Computed values

crystal  symmetry  system  theory  remark  result
MgAl2O4 spinel  Fd-3m  Si atom occupying an Al lattice site, atoms exchanged with reservoirs of the pure elements  rev-vdW-DF2 with HSE06 band edges  not checked against measurements  formation energy with Fermi level in mid gap 1.14 eV; most stable charge with Fermi level in mid gap 1 e
P on W's site in amorphous W2C  -  mean over sites  DFT (r2SCAN)  not checked against measurements; a learned potential made the glass; some hops end in hardly any well; only 2 sites gave a value; sites were chosen for an easy hop of the host's atom  barrier to hop into a neighbouring W vacancy 0.78 eV; activation energy of the vacancy hop relative to W's own (barrier difference less binding) 0.84 eV
α-Al2O3  -  Ta atom occupying an Al lattice site, charge -3, spin 1/2, about C1 symmetry, nucleus: Al with 4 O at 1.80 to 2.12 Å, 2.67 Å from the atom with the most spin  hybrid DFT (HSE06)  this charge is never the stable one; the isotropic part lacks core polarization  isotropic ²⁷Al hyperfine coupling a 19.6 MHz; axial ²⁷Al hyperfine coupling b (A∥ = a + 2b) 7.33 MHz
BAs  F-43m  [100] tensile test under a steady hydrostatic tensile preload of 2 GPa, otherwise free to deform, stress and strain zeroed after preloading  DFT (r2SCAN)  -  transverse strain (perpendicular to the load and to [010], at 1% tensile strain) -0.2 %; transverse strain (perpendicular to the load and to [010], at 2.5% tensile strain) -0.4 %; transverse strain (perpendicular to the load and to [010], at 5% tensile strain) -0.7 %; transverse strain (perpendicular to the load and to [010], at 7.5% tensile strain) -0.9 %; transverse strain (perpendicular to the load and to [010], at 10% tensile strain) -1.1 %; transverse strain (perpendicular to the load and to [010], at 12.5% tensile strain) -1.2 %